r²SCAN predicts that a (100)-oriented film of ordered W0.75Mo0.25C (film thickness ca. 7 Å, Miller–Bravais indices {11-20} in the hexagonal parent, Cr substitution at the outermost Mo positions) has a DOS within ~0.2 eV of EF of 0.342 states/eV per atom.
MACE-MPA-0+D3(BJ) (machine-learned potential) gives a Zn-for-In substitution in BiInO4 (space group P2/c) (substituted fraction x = 1/4) a substitutional energy of 2.18 eV.
r²SCAN gives Ta4Mo3 (space group P6/mmm) a crystallographic density Dx of 13.77 g/cm³, a nearest-neighbor distance averaged over all atoms of 2.690 Å, an a-axis lattice constant of 5.140 Å, a unit cell dimension c of 5.331 Å and a mean bond length at the Mo site for 4-fold coordination of 2.570 Å.
PBEsol predicts that the CoY3 (100) surface (space group Pnma) (3.4 Å thick) has a surface energy σ of 1.24 J/m².
When Al0.5In0.5N (alloy, wurtzite, P63mc) is measured, the optical gap is 2.56 eV (film, sputtered on sapphire, degenerate n-type 10^20-10^21 cm-3, Burstein-Moss shifted). r2SCAN+D4 gives a neutral N vacancy (site 3 of 4) in InAlN2 (space group Pmn21) (32-atom cell) (remark: doubtful: the moment doesn't fit the electron count, so bands are partly filled on this k-mesh) a calculated width of the largest electronic gap close to EF of 1.623 eV and a calculated energy gap between occupied and unoccupied states of 0.000 eV.
rVV10 predicts that Hf9S16Se2 (space group C2/m) (intermediate defect pair) has a pairwise interaction energy ΔE_int (positive = repulsive) of -0.013 eV.
PBEsol gives a Ga-for-Ge substitution in ordered V2Ge0.5Si0.5N (space group P-6m2) (substituted fraction x = 1/4) a DOS within ~0.4 eV of EF of 0.756 states/eV per atom.
r²SCAN gives Zn substituting for Pt in Pt2NiAl3 (space group P-4m2) (1 in 8) an a-axis lattice constant of 4.083 Å, a unit cell dimension c of 5.917 Å, a mean dopant-site bond length (CN = 8) of 2.515 Å and a volume change per atom of -0.161 %.
rVV10 predicts that the ordered Li3As0.5Sb0.5 (11-20) surface (space group P-6m2) (11.2 Å thick) (remark: doubtful: it includes the strain energy of another functional's geometry) has a surface energy σ of 0.66 J/m².
In experiments on Ga0.25Al0.75As (alloy, F-43m), the band gap is 2.0 eV (300 K, indirect, Schottky barrier photoresponse). B3LYP predicts that ordered Ga0.25Al0.75As (space group P3m1) has a calculated width of the largest electronic gap close to EF of 2.281 eV and a calculated energy gap between occupied and unoccupied states of 2.281 eV.
vdW-DF-cx gives S substituting for Cl (site 1 of 2) in Cs2AgPbCl6 (space group I4/m) (1 in 18) a DOS within ~0.4 eV of EF of 0.291 states/eV per atom.
HSE06 predicts that a N-for-O substitution in O2PdRa (space group Cmcm) (substituted fraction x = 1/16) has an a-axis lattice constant of 5.995 Å, a length of lattice vector b of 9.353 Å, a unit cell dimension c of 5.346 Å, a mean dopant-site bond length (CN = 2) of 1.940 Å and a volume change per atom of 0.296 %.